gas-phase dissociative ionization e⁻ + Ir(C5Me5)(CO)2 → Ir(C5Me5)(CO) + CO⁺ + 2 e⁻ | r²SCAN-D4//ωB97X-D3(BJ) (remark: not checked against measurements; a ground state's spin is unsure) | thermodynamic threshold (T = 0 K) 16.85 eV